Simulation summary

With r2SCAN meta-GGA, we obtain for CoPdPt2 (space group R-3m) a reflectance at 450 nm of 66 %, a reflectance at 550 nm of 67 %, a reflectance at 633 nm of 73 % and a reflectance at 650 nm of 74 %.
With r2SCAN meta-GGA, we obtain for CaCu6Al6 (space group Immm) a reflectance at 450 nm of 58 %, a reflectance at 550 nm of 58 %, a reflectance at 633 nm of 59 % and a reflectance at 650 nm of 60 %.
With r2SCAN meta-GGA, we obtain for Y2Ni4GeAs3 (space group P-4m2) a reflectance at 450 nm of 46 %, a reflectance at 550 nm of 48 %, a reflectance at 633 nm of 48 % and a reflectance at 650 nm of 48 %.
With r2SCAN meta-GGA, we obtain for RhPd2Bi (space group P4/mmm) a reflectance at 450 nm of 67 %, a reflectance at 550 nm of 64 %, a reflectance at 633 nm of 61 % and a reflectance at 650 nm of 61 %.
With r2SCAN meta-GGA, we obtain for MgPdTe (space group F-43m) a reflectance at 450 nm of 34 %, a reflectance at 550 nm of 34 %, a reflectance at 633 nm of 33 % and a reflectance at 650 nm of 33 %.
Calculations on Pd12Cu3Ag (space group P4/mmm) with r2SCAN meta-GGA yield a reflectance at 450 nm of 64 %, a reflectance at 550 nm of 66 %, a reflectance at 633 nm of 68 % and a reflectance at 650 nm of 69 %.
With r2SCAN meta-GGA, we obtain for Sc3Ni8Sn (space group R3m) a reflectance at 450 nm of 57 %, a reflectance at 550 nm of 58 %, a reflectance at 633 nm of 59 % and a reflectance at 650 nm of 60 %.
With r2SCAN meta-GGA, we obtain for Y5Ga2Sb (space group I4/mcm) a reflectance at 450 nm of 34 %, a reflectance at 550 nm of 47 %, a reflectance at 633 nm of 50 % and a reflectance at 650 nm of 51 %.